Computed values

crystal, system, theory, remark, result
β-Si₃N₄(0001) termination carrying 6.0 NH₂ + 6.0 NH per nm², "N atom (in BClH3N2; bonded to 2 H and N; donating an H bond to N) of the adsorbed product of the step N-BCl2* + N2H4 → N-BCl(NHNH2)* + HCl (earlier: BCl3 binds at N-H and loses Cl as HCl), adsorbed at an areal density of 0.67/nm²", HSE06 ΔSCF on r2SCAN+rVV10 geometries, "its lab check passed, but had no case like this; the product may have lower forms", "N 1s binding energy (referenced to the vacuum level of the adsorbate-free surface, calibrated to one measured line) 403.55 eV; nitrogen 1s core-electron binding energy shift (ΔCEBE) from the same level in the substrate 3.12 eV"
α-cristobalite SiO2(101) with 4.9 single silanols per nm², "N atom (in a molecule with no bond to the surface; bonded to C and Mo; one of 2 alike) of intact adsorbed Mo(NtBu)2(NMe2)2, coverage 0.61 per nm²", PBEsol ΔSCF on r2SCAN+rVV10 geometries, "its lab check passed, but had no case like this", "N 1s binding energy (referenced to the vacuum level of the adsorbate-free surface, calibrated to one measured line) 403.24 eV"
bare GaAs(110), "N atom (bonded to 2 C and Si; one of 2 alike) of intact adsorbed SiH(NMe2)3, coverage 0.74 per nm²", PBEsol ΔSCF on r2SCAN+rVV10 geometries, "its lab check passed, but had no case like this", "N 1s binding energy (referenced to the vacuum level of the adsorbate-free surface, calibrated to one measured line) 404.09 eV"
"(1̄11)-oriented monoclinic HfO₂ with a hydroxylated surface holding 2.3 terminal OH, 2.3 bridged OH and 2.3 H₂O per square nanometre", "N atom (in C8H25N4Sn; bonded to H, 2 C and Sn) of reacted Sn(NMe2)4 (turned into C8H25N4Sn (with H from the slab, on Hf and O)), adsorbed at an areal density of 0.76/nm²", PBEsol ΔSCF on r2SCAN+rVV10 geometries, "its lab check passed, but had no case like this; other products may be lower", "N 1s binding energy (referenced to the vacuum level of the adsorbate-free surface, calibrated to one measured line) 404.84 eV"
pristine GaN(101̄0), "N atom (in H3N2; bonded to 2 H and N, and to Ga of the surface; donating an H bond to N) of the adsorbed product of the step N2H4 → NHNH2* + H* (N2H4 dissociates at a bond to H), adsorbed at an areal density of 1.01/nm²", HSE06 ΔSCF on r2SCAN+rVV10 geometries, "its lab check passed, but had no case like this; the product may have lower forms", "N 1s binding energy (referenced to the vacuum level of the adsorbate-free surface, calibrated to one measured line) 405.69 eV; nitrogen 1s core-electron binding energy shift (ΔCEBE) from the same level in the substrate 3.90 eV"
bare InAs(110), "N atom (in NH2; bonded to 2 H, and to In of the surface) of the adsorbed product of the step NH3 → NH2* + H* (NH3 dissociates at a bond to H), coverage 0.64 per nm²", HSE06 ΔSCF on r2SCAN+rVV10 geometries, "its lab check passed, but had no case like this; the product may have lower forms", "N 1s binding energy (referenced to the vacuum level of the adsorbate-free surface, calibrated to one measured line) 401.40 eV"
"ZrO₂(001) (monoclinic, hydroxylated, bridging OH at 7.5 nm⁻²)", "N atom (in C4H13HfN2O; bonded to 2 C and Hf; one of 2 alike) of the adsorbed product of the step O-Hf(NMe2)3* + H2O → O-Hf(NMe2)2(OH)* + HNMe2 (earlier: Hf(NMe2)4 binds at O-H and loses NMe2 as HNMe2), adsorbed at an areal density of 0.93/nm²", r2SCAN ΔSCF on r2SCAN+rVV10 geometries, "its lab check passed, but had no case like this; the product may have lower forms", "N 1s binding energy (referenced to the vacuum level of the adsorbate-free surface, calibrated to one measured line) 402.34 eV"
bare Pd(111) surface, "N atom (bonded to 2 C and Si, and to Pd of the surface) of intact adsorbed SiMe3(NMe2), adsorbed at an areal density of 0.95/nm²", RPBE ΔSCF on r2SCAN+rVV10 geometries, "its lab check passed, but had no case like this", "N 1s binding energy (referenced to the Fermi level, calibrated to one measured line) 398.77 eV"
NH-terminated TiN(111) (1 ML of NH on the sites of the next N layer), "surface N atom (bonded to 2 H and 3 Ti; donating an H bond to Cl, donating an H bond to N; 0.2 Å above the adsorbate-free surface's top heavy atom) beside intact adsorbed AlMe2Cl, adsorbed at an areal density of 1.08/nm²", r2SCAN ΔSCF on r2SCAN+rVV10 geometries, "its lab check passed, but had no case like this; an idealized termination; a bond of the surface opens", "N 1s binding energy (referenced to the Fermi level, calibrated to one measured line) 398.04 eV; nitrogen 1s core-electron binding energy shift (ΔCEBE) from the same level in the substrate 0.82 eV; initial-state contribution to the N 1s core-level shift relative to the substrate peak -0.34 eV; core-hole screening contribution to the N 1s BE shift relative to the substrate signal 1.16 eV"
"amorphous Si2N2O with 1.7 NH2, 3.4 OH and 3.4 NH per nm²", "surface N atom (bonded to 2 H and Si, and to C of the adsorbate; donating 2 H bonds to N; 0.7 Å below the adsorbate-free surface's top heavy atom) beside intact adsorbed butanal, coverage 0.85 per nm²", PBEsol ΔSCF on r2SCAN+rVV10 geometries, "its lab check passed, but had no case like this; one small patch, and a learned potential made the glass; the surface is metastable, as it has a lower form", "N 1s binding energy (referenced to the vacuum level of the adsorbate-free surface, calibrated to one measured line) 404.72 eV; nitrogen 1s core-electron binding energy shift (ΔCEBE) from the same level in the substrate 2.43 eV"
pristine AlN(101̄0), "surface N atom (bonded to 2 Al, and to C of the adsorbate; 0.1 Å above the adsorbate-free surface's top heavy atom) beside intact adsorbed W(CO)6, adsorbed at an areal density of 1.08/nm²", r2SCAN ΔSCF on r2SCAN+rVV10 geometries, "its lab check passed, but had no case like this; at best metastable, as a reacted form is lower; a bond of the surface opens", "N 1s binding energy (referenced to the vacuum level of the adsorbate-free surface, calibrated to one measured line) 401.52 eV; nitrogen 1s core-electron binding energy shift (ΔCEBE) from the same level in the substrate 0.41 eV; initial-state contribution to the N 1s core-level shift relative to the substrate peak 0.33 eV; core-hole screening contribution to the N 1s BE shift relative to the substrate signal 0.08 eV"
clean α-Al₂O₃(0001) surface, "N atom (bonded to 2 C and Ta, and to Al of the surface; N-C 1.48 to 1.49 Å, N-Ta 2.44 Å, N-surface Al 1.94 Å) of intact adsorbed Ta(NMe2)5, adsorbed at an areal density of 0.73/nm²", PBEsol ΔSCF on r2SCAN+rVV10 geometries, "its lab check passed, but had no case like this; partly dissociated, with a bond stretched by over 18%; at best metastable, as a reacted form is lower", "N 1s binding energy (referenced to the vacuum level of the adsorbate-free surface, calibrated to one measured line) 403.59 eV"
"bare Ge(100), with buckled dimers (p(2×2))", "N atom (bonded to H and 2 C, and to Ge of the surface) of intact adsorbed HNMe2, coverage 0.78 per nm²", r2SCAN ΔSCF on r2SCAN+rVV10 geometries, -, "N 1s binding energy (referenced to the vacuum level of the adsorbate-free surface, calibrated to one measured line) 405.68 eV"
Ru(0001) with one hcp-bound O atom per four top-layer Ru atoms (2×2 periodicity), "N atom (bonded to H and 2 C, and to Ru of the surface; donating an H bond to O) of intact adsorbed HNEt2, adsorbed at an areal density of 0.99/nm²", r2SCAN ΔSCF on r2SCAN+rVV10 geometries, "its lab check passed, but had no case like this", "N 1s binding energy (referenced to the Fermi level, calibrated to one measured line) 399.25 eV"
Cl:Si₀.₅Ge₀.₅(100)-(2×1) with both atoms of every dimer singly Cl-terminated, "N atom (bonded to 2 C, and to Ge of the surface) of intact adsorbed pyridine, adsorbed at an areal density of 0.82/nm²", PBEsol ΔSCF on r2SCAN+rVV10 geometries, "one random arrangement of the alloy; a bond of the surface opens; less sure, as electrons probably drifted into a level that the hole pulls down", "N 1s binding energy (referenced to the vacuum level of the adsorbate-free surface, calibrated to one measured line) 406.20 eV"
hydroxylated (010) face of beta-Ga₂O₃ bearing 5.8 terminal and 5.8 bridging OH groups per square nanometer, "N atom (in C8H26HfN4; bonded to H, 2 C and Hf; donating an H bond to O; one of 2 alike) of reacted Hf(NMe2)4 (turned into C8H26HfN4 (with H2 from the slab, on O)), adsorbed at an areal density of 0.73/nm²", HSE06 ΔSCF on r2SCAN+rVV10 geometries, "its lab check passed, but had no case like this; other products may be lower", "N 1s binding energy (referenced to the vacuum level of the adsorbate-free surface, calibrated to one measured line) 404.83 eV"
bare Cu(111), "N atom (in H3N2; bonded to 2 H and N, and to Cu of the surface) of the adsorbed product of the step N2H4 → NHNH2* + H* (N2H4 dissociates at a bond to H), coverage 1.14 per nm²", RPBE ΔSCF on r2SCAN+rVV10 geometries, the product may have lower forms, "N 1s binding energy (referenced to the Fermi level, calibrated to one measured line) 400.23 eV"
bare hexagonal La2O3(0001), "N atom (bonded to 2 C, and to La of the surface) of intact adsorbed pyridine, coverage 0.83 per nm²", HSE06 ΔSCF on r2SCAN+rVV10 geometries, "its lab check passed, but had no case like this; a little less sure, as it converged slowly", "N 1s binding energy (referenced to the vacuum level of the adsorbate-free surface, calibrated to one measured line) 404.40 eV"